First-principles data

Compound & System & Functional & Remark & Result \\
\hline
aminated (001)-oriented monoclinic HfO2 with surface densities of 3.8 nm⁻² for bridging NH2 and 3.8 nm⁻² for bridging OH & O atom (bonded to C, and to Hf of the surface; accepting an H bond from N) of intact adsorbed HCOOH, adsorbed at an areal density of 0.95/nm² & r²SCAN on r²SCAN+rVV10 geometries & the surface is metastable, as it has a lower form; at best metastable, as a reacted form is lower; less sure, as electrons probably drifted into a level that the hole pulls down & Bader charge of O (with the core hole, counting its charge) -0.71 e; adsorbate's gain of Bader electrons with the core hole (which overstates the charge transfer) 0.17 \\
bare hexagonal La2O3(0001) & surface O atom (bonded to H and 3 La; 0.5 Å above the adsorbate-free surface's top heavy atom) beside reacted H2S (split into SH (on La) and H (on O)), coverage 0.83 per nm² & r²SCAN on r²SCAN+rVV10 geometries & other products may be lower; a little less sure, as it converged slowly & Bader charge of O (with the core hole, counting its charge) -0.85 e \\